Al3PdHf2 (space group P6_3/mmc), neutral aluminum-on-hafnium antisite defect, 36-atom supercell, referenced to the pure elements
functional: r²SCAN
E_form: 0.85 eV

SnNi2Sb (space group Pbcm)
functional: GGA-PBEsol
theoretical band gap: 0.00 eV

AlIn2N3(100) (space group I-4m2), 10.1 Å slab
functional: HSE
electron affinity χ: 4.18 eV

Rh2Ge (space group Pnma), (100) surface, 8.1 Å film
functional: r²SCAN+SOC
density of electronic states g(E) within roughly 0.2 eV on either side of the Fermi level: 0.762 states/eV per atom

Ga4Au4PdNi3Pt4 (space group I4mm)
functional: HSE
density of electronic states g(E) within roughly 0.4 eV on either side of the Fermi level: 0.246 states/eV per atom
ΔE_mix vs. P4mm PtPdAuGa and P4mm PtNiAuGa: 11.12 meV per atom

ScYN2 (space group I4_1/amd)
functional: HSEsol
theoretical direct band gap: 0.927 eV

Ti3Ga (space group Pm-3n), neutral H interstitial, 32-atom cell, Ga-rich
functional: r²SCAN+SOC
E_form: -0.51 eV

ferroelectric orthorhombic HfO2, substitutional calcium impurity at the hafnium site, substituted fraction x = 1/8
functional: vdW-DF-C09
net magnetic moment of the simulation cell (spin only): 2 μ_B
maximum spin magnetic moment on a single atom: 0.486 μ_B